We ran hybrid DFT (HSE06) on BiNiF6 (R-3, no. 148) and found that its electronic band gap at the HSE06 level is 0.45 eV.